{"formula": "TiGeAs2O", "sg": "P2_1", "xc": "MACE-MPA-0 (machine-learned potential)", "remark": "doubtful: it relaxed to a cell whose proportions differ from the given one's by over 8%", "volume [Å³/atom]": 23}
{"formula": "TaZrBa2O6", "sg": "Fm-3m", "xc": "GGA-PBEsol", "volume [Å³/atom]": 14}
{"formula": "Sb2STe2", "sg": "R3m", "xc": "MACE-MPA-0+D3(BJ) (machine-learned potential)", "volume [Å³/atom]": 28}
{"formula": "Cu5Ca", "sg": "P6/mmm", "xc": "MACE-MPA-0 (machine-learned potential)", "volume [Å³/atom]": 15}
{"formula": "ZrSn3Se2S6", "sg": "C2/m", "xc": "r2SCAN+D3(BJ)", "volume [Å³/atom]": 24}
{"formula": "InSb3Se3Te3", "sg": "Cm", "xc": "MACE-MPA-0+D3(BJ) (machine-learned potential)", "volume [Å³/atom]": 29}
{"formula": "SnGeO4", "sg": "I4_1/a", "xc": "GGA-PBE", "volume [Å³/atom]": 11}
{"formula": "Al2GaInO6", "sg": "Cm", "xc": "MACE-MPA-0 (machine-learned potential)", "remark": "doubtful: it relaxed to a cell whose proportions differ from the given one's by over 8%", "volume [Å³/atom]": 11}
{"formula": "Ta6C2N", "sg": "P312", "xc": "GGA-PBE", "volume [Å³/atom]": 14}
{"formula": "In6Te2Se3S", "sg": "Cm", "xc": "PBE+D3(BJ)", "volume [Å³/atom]": 27}
{"formula": "CuAgCo", "sg": "P2_1/m", "xc": "GGA-PBE", "volume [Å³/atom]": 14}
{"formula": "RbAsF6 (rubidium hexafluoroarsenate)", "sg": "R-3", "xc": "PET-OMAD-S (machine-learned potential)", "volume [Å³/atom]": 16}
{"formula": "SrCaMg4", "sg": "P63mc", "xc": "GGA-PBEsol", "volume [Å³/atom]": 29}
{"formula": "Ag2Y", "sg": "I4/mmm", "xc": "LDA", "volume [Å³/atom]": 20}
{"formula": "SnZrSr2O6", "sg": "I4/m", "xc": "MACE-MPA-0 (machine-learned potential)", "volume [Å³/atom]": 14}
{"formula": "In4NP2As", "sg": "R3m", "xc": "GGA-PBE", "volume [Å³/atom]": 24}